Calculations on a neutral phosphorus-on-aluminum antisite defect (P_{Al}) in monoclinic AlB3PAs3 (Pm) (simulation box of 32 atoms) with LDA yield a DOS near E_F (about ±0.4 eV) of 0.095 states/eV per atom.

Calculations on tetragonal LaScVAsO8 (I-4m2) with HSE06 yield an average volume per atom of 13.4 Å3/atom.

Calculations on a (100)-oriented surface of orthorhombic ordered Rb0.5Li0.5Cl (Cmcm) (4.1 Å thick layer) with PBEsol yield a calculated lowest direct bandgap of 4.723 eV.

With LDA, we obtain for hexagonal Si5C (P-6m2) a DOS near E_F (about ±0.4 eV) of 0.148 states/eV per atom.

With r²SCAN+rVV10, we obtain for monoclinic CaMnCl6 (C2) a largest local spin magnetic moment μ_spin of 2.993 μB.

With vdW-DF2, we obtain for a neutral Nb vacancy in Ba3MnNb2O9 (P-3m1) (30-atom cell) a net spin magnetisation per cell of 5.002 μB and a largest local spin magnetic moment μ_spin of 2.551 μB.

With r2SCAN, we obtain for a (001)-oriented surface of monoclinic NiVO4 (C2/m) (18.0 Å thick layer) an average distance from each atom to its closest neighbor of 1.759 angstrom, a z_max − z_min of the slab's atomic positions of 16.82 angstrom and a shortest interatomic distance of 1.620 angstrom.

Calculations on a neutral tellurium vacancy (V_{Te}) (site 4 of 4) in a sheet of Ga6Te4SeS (simulation box of 60 atoms) with HSE06 (remark: doubtful) yield an ionization potential of 5.80 eV.

Calculations on a neutral lanthanum-on-aluminum antisite defect (La_{Al}) in hexagonal La2Cu3Al (P6_3/mmc) (36-atom supercell, referenced to the pure elements) with PBEsol yield a ΔE_f of 2.48 eV.

Calculations on a neutral arsenic-on-mercury antisite defect (As_{Hg}) (site 3 of 4) in monoclinic CdHg4As2I4 (P2_1) (44-atom supercell, referenced to the pure elements) with PET-MAD-S 1.6+D3(BJ) (machine-learned potential) yield a ΔE_f of 1.29 eV.

Calculations on a neutral carbon-on-nitrogen antisite defect (C_{N}) in monoclinic HgC4N2H4Br2 (C2/m) (26-atom supercell, referenced to the pure elements) with r²SCAN+D3(BJ) yield a ΔE_f of 1.77 eV.

Calculations on Bi substituting for Sn (3-fold site) in Y3Co2Sn3 (P-1) (1 in 12) with AM05 yield a DOS near E_F (about ±0.4 eV) of 0.712 states/eV per atom.

Calculations on Cd substituting for Ta in 2H-TaS2 (P63/mmc) (1 in 8) with optB88-vdW (remark: doubtful: the cells may differ in a second way, such as a distortion that only some of them made, so their differences needn't come from the stated change) yield a DOS near E_F (about ±0.4 eV) of 0.569 states/eV per atom.

Calculations on a (110)-oriented surface of tetragonal La3GaO (P4/mmm) (5.3 Å thick layer) with PBEsol yield a calculated band gap of 0.00 eV.

With SevenNet-l3i5 (machine-learned potential), we obtain for orthorhombic CaGe2O5 (Pbam) an E_f of -2.08 eV/atom.

With r2SCAN, we obtain for a neutral gallium-on-platinum antisite defect (Ga_{Pt}) (next to 3 Ca, 2 Ga and 4 Sn) in monoclinic Ca2Pt2GaSn3 (Cm) (simulation box of 32 atoms) a mean outward relaxation of the nearest neighbours around the defect of 0.069 angstrom and a maximum atomic displacement in the host lattice of 0.158 angstrom.